Calculated properties

PtLa4O8 (Cmmm), cell parameters taken from La4NiO8 | GW (G0W0@r2SCAN) | calculated energy band gap 2.6 eV
MgCd3S2Te2 (Pmm2), ε_biax = -1.6% in the (100) plane | HSE06 | calculated energy band gap 1.6 eV
Ge2Sn3ZnO6 (P4mm) | rVV10 | calculated energy band gap 1.1 eV
SnGaFe6 (P-6m2), cell parameters taken from Fe6GaGe | PBEsol | calculated energy band gap 0.0 eV
ordered Sn0.5Ge1.5Pb3 (R3m) | HISS | calculated energy band gap 0.0 eV
α-gallia, (10-10) biaxial strain, ε∥ = +2.4%, ε⊥ = 0 | HSE06 | calculated energy band gap 4.0 eV; vs observed: unstrained Ga2O3 (α, corundum, R-3c): band gap = 5.1 eV
Al3Ni2Ru4Ti2Si (I4mm), (001) biaxial strain, ε∥ = -3%, ε⊥ = 0 | r2SCAN | calculated energy band gap 0.0 eV
TaRb3Se4 (I-43m) | HSE03 | calculated energy band gap 2.8 eV
Fe5Co2Pd (I-4m2), +1.5% biaxial strain in the (001) plane, other dimensions held | PBEsol+DMFT | calculated energy band gap 0.0 eV
IrMo (R-3m) | PBEsol | calculated energy band gap 0.0 eV; vs observed: IrMo (Pmma): band gap = 0 eV (a metal, no gap)
In5AgAuPd5 (Cm) | r2SCAN | calculated energy band gap 0.0 eV
carbon disulphide (P4_2/mnm), under 0.5 GPa | r2SCANh | calculated energy band gap 3.6 eV
VTl2SCl5 (I4mm) | HSE12 | calculated energy band gap 2.4 eV
CuFe4Ta5 (P4/mmm), cell parameters taken from Hf5Fe4Cu | r2SCAN | calculated energy band gap 0.0 eV
manganese(II) telluride (I-4m2) | HSE12s | calculated energy band gap 3.1 eV; vs observed: MnTe (NiAs type, P63/mmc): optical gap = 1.3 eV (approximate value)
Sn2NbZrSe8 (Pm), cell parameters taken from ZrNbSn2S8 | HSE06+D3(BJ) | calculated energy band gap 0.0 eV